DFT results

Calculations on TaPd6Al (space group P4/mmm) with GGA-PBEsol yield an elastic modulus C33 of 303.0 GPa, an elastic modulus C44 of 121.4 GPa, a Poisson's ratio ν_H in the Hill approximation of 0.297, a polycrystalline longitudinal sound velocity of 5.352 km/s, a shear sound speed (polycrystalline) of 2.877 km/s and a Θ_D (elastic) of 391.3 K. Calculations on Cs2AgAuTe2 (space group P-6m2, No. 187) with HSE yield an elastic modulus C33 of 32.26 GPa, an elastic modulus C44 of 10.61 GPa, a Poisson's ratio ν_H in the Hill approximation of 0.261, a polycrystalline longitudinal sound velocity of 2.729 km/s, a shear sound speed (polycrystalline) of 1.552 km/s and a Θ_D (elastic) of 153.3 K.